First-principles data

ScInGa$_2$O$_6$ [R3], +2.25% (0001) biaxial strain, out-of-plane dimension fixed / GGA-PBEsol (remark: doubtful) / hole mass (harmonic mean over directions): 2.562 m_e / energy relative to the unstrained cell: 15.12 meV/atom
alpha-Al$_2$O$_3$ [R$\bar{3}$c] / RPBE / hole mass (harmonic mean over directions): 1.234 m_e
Ge$_2$SbScTe$_5$ [P3m1], +2% [1$\bar{1}$00] uniaxial strain / GLLB-SC / hole mass (harmonic mean over directions): 0.141 m_e
LiAgF4 [P21/c] / GGA-PBEsol (remark: doubtful) / hole mass (harmonic mean over directions): 4.386 m_e
RbMgBO$_3$ [P6$_3$/mmc] / GGA-PBEsol / hole mass (harmonic mean over directions): 1.389 m_e / shear modulus (Hill average): 50.21 GPa / Young's modulus (Hill average): 129.6 GPa / Poisson's ratio (Hill average): 0.290
ordered PbS$_{0.2}$Te$_{0.8}$ [I4/mmm], (001) in-plane biaxial strain of +2% / r²SCAN / hole mass (harmonic mean over directions): 0.131 m_e
KI [Fm$\bar{3}$m], at 4.5 GPa / r2SCAN+D3(BJ) / hole mass (harmonic mean over directions): 0.791 m_e
ordered Mg$_{0.5}$Zn$_{0.5}$SiO$_3$ [Cm], +1% [010] uniaxial strain / GGA-PBEsol (remark: doubtful) / hole mass (harmonic mean over directions): 2.148 m_e
Ca$_2$AsH [P$\bar{6}$m2], at 6 GPa / DFT-LDA / hole mass (harmonic mean over directions): 0.951 m_e
ordered GaP$_{0.25}$As$_{0.75}$ [Cm] / PW91 / hole mass (harmonic mean over directions): 0.070 m_e
zincospiroffite (Zn$_2$Te$_3$O$_8$), (001) in-plane biaxial strain of +3% / LAK (remark: doubtful) / hole mass (harmonic mean over directions): 2.095 m_e
Na$_3$BiO$_4$ [I$\bar{4}$2m] / RPBE+U (remark: doubtful) / hole mass (harmonic mean over directions): 5.959 m_e
LiAlS2 [Pmmm] / GGA-PBEsol (remark: doubtful) / hole mass (harmonic mean over directions): 0.616 m_e
ordered Hf$_{0.5}$Zr$_{0.25}$Ti$_{0.25}$O$_2$ [P$\bar{4}$2m], (001) in-plane biaxial strain of -1.5% / DFT-LDA (remark: doubtful) / hole mass (harmonic mean over directions): 2.381 m_e / energy relative to the unstrained cell: 7.989 meV/atom
Pb2ZrTiO6 [Amm2] / r²SCAN / hole mass (harmonic mean over directions): 0.559 m_e
ordered Mg$_{0.5}$Zn$_{0.5}$O [Cm] / BLYP (remark: doubtful) / hole mass (harmonic mean over directions): 0.977 m_e
berlinite AlPO$_4$ / r²SCAN (remark: doubtful) / hole mass (harmonic mean over directions): 3.915 m_e
orthorhombic PbF$_2$, (010) in-plane biaxial strain of -0.5% / GGA-PBE / hole mass (harmonic mean over directions): 1.633 m_e
PbTiO$_4$ [Cmmm], (001) in-plane biaxial strain of +2.4% / GGA-PBEsol / hole mass (harmonic mean over directions): 1.845 m_e
ordered Mg$_{0.75}$Hg$_{0.25}$F$_2$ [C2/m] / GGA-PBEsol (remark: doubtful) / hole mass (harmonic mean over directions): 7.046 m_e
Li$_6$BiAsO$_8$ [P2] / GGA-PBEsol (remark: doubtful) / hole mass (harmonic mean over directions): 1.997 m_e
ordered In$_{0.5}$Sc$_{0.5}$N [P3m1], (0001) in-plane biaxial strain of +2% / GLLB-SC / hole mass (harmonic mean over directions): 1.352 m_e
ordered Ge$_{0.25}$Si$_{0.75}$ [Cm], +1% [001] uniaxial strain / RPBE / hole mass (harmonic mean over directions): 0.263 m_e
BaPb$_3$Al$_2$Ta$_2$O$_{12}$ [I4mm] / PW91 (remark: doubtful) / hole mass (harmonic mean over directions): 0.931 m_e
ordered Sc$_{0.75}$In$_{0.25}$N [C2/m], (001) in-plane biaxial strain of +0.75% / GGA-PBE / hole mass (harmonic mean over directions): 0.577 m_e / energy relative to the unstrained cell: 1.438 meV/atom / mean in-plane stress, positive in tension: 2.732 GPa
YGa$_2$AlN$_4$ [I$\bar{4}$m2] / GGA-PBE / hole mass (harmonic mean over directions): 0.229 m_e
GeSi$_2$N$_4$ [Imma] / GFN1-xTB (tight binding) / hole mass (harmonic mean over directions): 1.400 m_e
ordered Mo$_{0.75}$W$_{0.25}$S$_2$ [Imm2], +0.75% [001] uniaxial strain / PBE+D3(BJ) / hole mass (harmonic mean over directions): 0.684 m_e / energy relative to the unstrained cell: 0.612 meV/atom / uniaxial stress, positive in tension: 1.638 GPa
chalcopyrite LiGaSe$_2$ / PBEsol+D3 / hole mass (harmonic mean over directions): 0.414 m_e
SnSe, freestanding sheet / DFT-LDA / hole mass (harmonic mean over directions): 0.066 m_e / mean in-plane Young's modulus of the sheet: 56.14 N/m
NaCrSe2 [R-3m], +1.5% uniaxial strain along [1-100], other dimensions held / GGA-PBEsol (remark: doubtful) / hole mass (harmonic mean over directions): 2.719 m_e
ZrSi$_5$C$_6$ [P3m1] / RPBE / hole mass (harmonic mean over directions): 0.852 m_e